Computed values

PW91 run on triclinic GaAlB2N4 (P1), P1 atomic arrangement with 58% mixed pairs finished: energy relative to the Cm ordering with 54% unlike pairs = -49.97 meV atom⁻¹
r2SCAN meta-GGA run on InAl2GaAs3Sb (P1), P1 order with 54% unlike pairs finished: energy relative to the Cm ordering with 54% unlike pairs = -5.364 meV atom⁻¹